DFT results

Within DFT-PBEsol, BiSScTe2 (#160) (remark: doubtful: the gap is so narrow that the bands may be inverted) is found to have an electron band mass of 0.71 m0.

AlInO3 (R3c) was studied in PBEsol+D3, where its electron band mass equals 0.29 m0.

Within DFT-PBEsol, Ca4GeO12SiTi2 (#139) (remark: doubtful) is found to have an electron band mass of 0.55 m0.

GaLiSSe (#31) was studied in BLYP, where its electron band mass equals 0.28 m0.

Within rev-vdW-DF2, a sheet of WS2 (P63/mmc) (3 layers) is found to have an electron band mass of 0.59 m0.

Within DFT-r2SCAN, Al2GaIn5Te8 (#5) is found to have an electron band mass of 0.35 m0.

A nanosheet of ordered Hf0.5Zr0.5Se2 (#12) (2L) was studied in PBE+D3(BJ) (remark: doubtful), where its electron band mass equals 0.32 m0.

Within DFT (LDA), HfN2OSi (#9) is found to have an electron band mass of 0.55 m0.

Within PBEsol+D3(BJ), a nanosheet of Ga8S2Se5Te is found to have an electron band mass of 0.18 m0.

Within DFT-PBEsol, B4N3P (#215) is found to have an electron band mass of 0.34 m0.

Sn3ZnO4 (Pmm2) was studied in PBE+D3(BJ), where its electron band mass equals 0.49 m0.

Al6PAs5 (Pm) was studied in DFT-PBEsol, where its electron band mass equals 0.30 m0.

A sheet of SnGeSe2 (P21/m) (1 layer) was studied in rev-vdW-DF2, where its electron band mass equals 0.18 m0.

CdO6Sn2Zn (#146) was studied in DFT-PBEsol, where its electron band mass equals 0.18 m0.

GaAuS3 (Cc) was studied in DFT-PBEsol, where its electron band mass equals 0.67 m0.

Within DFT-PBE, B8As4Bi3Sb (I-4m2) is found to have an electron band mass of 0.29 m0.

Sr3ZrHfSnO9 (Amm2) was studied in DFT-PBEsol, where its electron band mass equals 0.43 m0.

AlO6PbScSn (#146) was studied in DFT (LDA), where its electron band mass equals 1.11 m0.

Ge2S3Sn2Te3 (#4) was studied in rVV10, where its electron band mass equals 0.43 m0.

Within DFT-PBEsol, Be6CdO8Zn (#44) is found to have an electron band mass of 0.45 m0.

chalcopyrite AgAlTe2 was studied in DFT-PBE, where its electron band mass equals 0.10 m0.

Within DFT-PBEsol, AlO3Y (#156) is found to have an electron band mass of 0.38 m0.

Within SCAN, ReS3TeV (#31) is found to have an electron band mass of 0.51 m0.

Within PBE+D3(BJ), ordered InSe0.5S0.5 (#160) is found to have an electron band mass of 0.11 m0.

Within rev-vdW-DF2, GeIPSn (#31) is found to have an electron band mass of 0.26 m0.

Within DFT-r2SCAN, KNaO6Sb2 (#146) is found to have an electron band mass of 0.43 m0.

SbScSeTe2 (#160) was studied in DFT (LDA) (remark: doubtful), where its electron band mass equals 0.97 m0.

Within DFT-PBE, LaO8Ta2Y (#3) is found to have an electron band mass of 1.70 m0.

Within DFT-PBEsol, Hf3O12Pb4Zr (#107) is found to have an electron band mass of 0.31 m0.

Within DFT-r2SCAN, CdS4SeZn4 (#8) is found to have an electron band mass of 0.17 m0.

Ga2NbO12Pb4V (#139) was studied in optB86b-vdW (remark: doubtful: the gap is so narrow that the bands may be inverted), where its electron band mass equals 0.45 m0.

Within r2SCAN+rVV10, LaLuO7Zr2 (#74) is found to have an electron band mass of 0.67 m0.